Simulation summary

* β-Si3N4(0001) with 6.0 NH2 and 6.0 NH per nm², etch step (*N)2(*NH)Hf(NH2) + HCl(g) → (*N)2(*NH)HfCl + NH3(g) (HCl replacing NH2; Hf in place of the reacting Si atom; the site also has a dative bond to *NH), 1.50 nm² cell: r²SCAN+rVV10 change in supercell dipole along the outward surface normal, from the pre-reaction surface to the post-reaction surface free of gaseous products -0.38 e Å
* pristine (110) face of RuO2, ordered monolayer of the alcohol C4H10O (R-OH → RO* + H*, R = butyl, H* on a surface anion): BEEF-vdW on rev-vdW-DF2 geometries (remark: not checked against measurements; r2SCAN+rVV10's magnetism here may be an artefact; a small difference, which magnifies errors; at one density or more, without spin, though the layer may be magnetic) ΔE per added molecule (2.55 → 3.40 molecules/nm², ΔE < 0 favorable) -0.9 eV
* NbP (space group I4_1md, tetragonal), substrate-free layer, 0.66 nm thick, parallel to the (112) plane, 6 atomic layers, unlike faces with the top one Nb-terminated, with 3.4 O atoms/nm² adsorbed in an ordered layer on the top face, 300 K, current along [11-1]: RPBE on rescaled r²SCAN geometries (remark: not checked against measurements; for the clean film: functionals differ widely on its moments) ballistic conductance normalised by that of the bare film for the same transport direction 0.602
* a single In adatom at an A step (with a square microfacet) of Hf(0001): transition-state theory on PBEsol (remark: the same calculation in r2SCAN+rVV10 missed its lab check on barriers; the prefactor is assumed, and may be tenfold off) per-path rate constant for interlayer exchange down the step at 25 °C 15000 s⁻¹, per-path rate constant for interlayer exchange down the step at 100 °C 650000 s⁻¹, per-path rate constant for interlayer exchange down the step at 250 °C 4.8e+07 s⁻¹, per-path rate constant for interlayer exchange down the step at 400 °C 5.2e+08 s⁻¹
* bare bixbyite-type Sc2O3(111), ligand transfer O* + SOCl2 → O-SOCl* + Cl*, which hands Cl to a top Sc atom (originally bonded to 5 O), 1.67 nm² cell: RPBE//r²SCAN+rVV10 (remark: not checked against measurements; the ligand ends on another atom) ΔE_rxn (separated reactants → product) -1.79 eV, best-site reaction energy, ΔEr, with the separated reactants as the zero of energy -1.97 eV
* alpha-quartz GeO2, Al dopant on a Ge site complexed with a N dopant on an O site (AlGe–NO), charge +1, spin 1/2, about C1 symmetry, nucleus: Ge with 4 O at 1.71 to 1.77 Å, 4.21 Å from the atom with the most spin: r²SCAN on HSE06 geometries ∫(ρ↑ − ρ↓) dV over the atom's Voronoi cell 0.003 electrons
* wurtzite ZnO (space group P6_3mc, hexagonal), Ir dopant on a Zn site (IrZn), charge +2, spin 1/2, about Cs symmetry, nucleus: Ir with 5 O at 1.92 to 2.07 Å, part of the defect and with the most spin: PBEsol on HSE06 geometries (remark: transition-metal guests' couplings missed their lab check; sensitive to the k-mesh; much of the isotropic part may be the PAW potential's error; the PAW potential made test molecules' isotropic parts too large; rough, as it's sensitive to the k-mesh; the orbital term is left out, and may be large; the isotropic part lacks core polarization) isotropic ¹⁹³Ir hyperfine coupling a 31.4 MHz
* monoclinic HfO2 (space group P21/c), In on Hf's site next to interstitial H, net spin 1 μB at charge -1 and 0 μB at charge -2, in a metastable form at charge -1: HSE06 (remark: one charge is never the lowest (negative U); the pair isn't bound at some charges; from an extrapolated curve; such barriers missed their lab check, and real ones can be far lower) classical barrier for electron capture at charge state -1 (configuration-coordinate diagram) 0.04 eV
* reaction of adsorbed Si2H6 with adsorbed F to give adsorbed SiH3SiH2 and adsorbed HF on Mo(321) pre-covered with 10.8 F atoms per nm², 1.11 nm² cell: rev-vdW-DF2 (remark: this method missed its lab check on clean surfaces' barriers; an adsorbed state may be short-lived; the barrier may be far too high, as the path may not begin at the reactant's lowest pose) reverse activation barrier from the separately adsorbed products 1.63 eV
* HfZrO4 (space group Pc, monoclinic), Y dopant on a Hf site complexed with an O monovacancy (YHf–VO), an ordered alloy, in its lowest form at each charge: DD-r²SCAN (remark: not checked against measurements) (0/+1) charge transition level above the VBM 4.20 eV, dε(+1/0)/dP, referenced to the VBM -5 meV/GPa, pressure coefficient of EC − ε(+1/0) 19 meV/GPa
* an O vacancy near the interface of SiO2 on Si(001), 1.3 Å into the amorphous SiO2 from interface 1, total charge 0, reaction: Si-Si + HF → Si-F + H-Si: r²SCAN (remark: one path at one site in one model; not checked against measurements) forward barrier height 1.45 eV, Ea,rev 2.95 eV, ΔE_rxn -1.50 eV
* zinc-blende ZnS (space group F-43m), Li migration by the vacancy mechanism, path: the lowest for long-range travel, on Zn's site, paired with a vacancy of Zn, charge -3: r²SCAN (remark: the pair may not be bound; not checked against measurements) energy barrier to migration with the cell volume changed hydrostatically by -1.5% 1.179 eV, energy barrier to migration with the cell volume changed hydrostatically by +1.5% 1.199 eV, Em at -2% biaxial (001) in-plane strain, most favourable orientation 1.038 eV, Em at +2% biaxial (001) in-plane strain, most favourable orientation 1.110 eV, lowest migration barrier over all orientations with uniaxial stress along [110] giving -1% strain 1.141 eV, lowest migration barrier over all orientations with uniaxial stress along [110] giving +1% strain 1.173 eV